rev-vdW-DF2 run on NH2NH adsorbate on molybdenum (110) with ethylbenzene preadsorbed at an areal density of 1.7 nm⁻², 1.75 nm² cell, PhEt: ethylbenzene (remark: the search may have missed a lower arrangement of the layer) finished: shortest N–Mo bond length between adsorbate and surface = 2.17 Å, d(N–H) in the adsorbate = 1.03 Å, length of the N–N bond in the adsorbed state = 1.46 Å
rev-vdW-DF2 run on (CH3)3CNH2 adsorbed on Mo/N-terminated β-Mo2N(001) finished: shortest N–Mo bond length between adsorbate and surface = 2.28 Å, length of the C–C bond in the adsorbed state = 1.53 Å, d(C–N) in the adsorbate = 1.51 Å